At the rev-vdW-DF2 level, transfer of a (CH3)3CN ligand from adsorbed Mo((CH3)3CN)2(N(CH3)2)2 to the Mo(321) surface, giving Mo((CH3)3CN)(N(CH3)2)2* + (CH3)3CN*, with 5.4 Si atoms per nm² already adsorbed (periodic surface cell of 1.67 square nanometres) shows a length of the breaking Mo-N bond in the transition state of 3.69 Å, an imaginary frequency of the transition state (magnitude, rigid slab) of 27 cm⁻¹, a Bader charge on the adsorbate in the transition state (net) of -2.02 e and a ZPE correction to the forward barrier of -0.05 eV.